| Formula | Symmetry | System | Functional | Remark | Effective phonon energy at charge +1, +1/0 configuration coordinate [meV] | Huang–Rhys factor in charge state 0, starting from the geometry of charge state +1 | Effective phonon energy at charge 0, +1/0 configuration coordinate [meV] | Photoluminescence linewidth at 0 K for recombination of a conduction-band electron with the defect in charge state +1 [eV] |
|---|---|---|---|---|---|---|---|---|
| monoclinic hafnia | P21/c, monoclinic | O self-interstitial, M_tot = 1 μ_B at q = +1, M_tot = 0 μ_B at q = 0 | DD-r2SCAN | one vibration describes it poorly; such values missed their lab check | 24 | 56 | 30 | 0.42 |